Simulation summary

| Formula | System | Functional | Remark | Result |
|---|---|---|---|---|
| amorphous GeS2 network | reaction Ge-S + HCl → Ge-Cl + H-S of one molecule with one Ge-S bond, reaction product at one 2.34 Å bond chosen for a low-energy saddle point, where the attacked Ge had 2 S neighbours and the leaving S had 2 Ge, its other bond lying at 83° to this one | r2SCAN+rVV10 | a learned potential made the glass | Bader charge on the attacked Ge atom 0.97 e; Bader charge on the leaving S atom -0.38 e; AIM charge on the chlorine atom from the reactant molecule -0.58 e; net atomic charge of the transferred H from Bader analysis 0.04 e |
| amorphous GeSe2 network | reaction Ge-Se + HBr → Ge-Br + H-Se of one molecule with one Ge-Se bond, at one 2.51 Å bond picked as typical, with the attacked Ge bonded to 3 Se and 1 Ge, and the leaving Se to 3 Ge at angles of 105° and 111° to the bond, before the molecule comes | r2SCAN+rVV10 | a learned potential made the glass | Bader charge on the attacked Ge atom 0.73 e; Bader charge on the leaving Se atom -0.54 e |
| amorphous GeSe network | reaction Ge-Se + NH3 → Ge-NH2 + H-Se of one molecule with one Ge-Se bond, transition state for attack on a representative 2.4 Å Ge–Se bond, attacked Ge coordinated by 4 Se, leaving Se by 2 Ge at 98° to that bond | r2SCAN+rVV10 | a learned potential made the glass; a higher saddle may lie on the way | Bader charge on the attacked Ge atom 1.24 e; Bader charge on the leaving Se atom -0.32 e; AIM charge on the nitrogen atom from the reactant molecule -1.33 e; net atomic charge of the transferred H from Bader analysis 0.07 e |
| amorphous GeO2 | reaction Ge-O + HCl → Ge-Cl + H-O of one molecule with one Ge-O bond, at one 1.75 Å bond picked as typical, with the attacked Ge bonded to 4 O, and the leaving O to 2 Ge at an angle of 126° to the bond, with the molecule beside it, before it reacts | r2SCAN+rVV10 | a learned potential made the glass | Bader charge on the attacked Ge atom 2.51 e; Bader charge on the leaving O atom -1.23 e; AIM charge on the chlorine atom from the reactant molecule -0.39 e; net atomic charge of the transferred H from Bader analysis 0.39 e |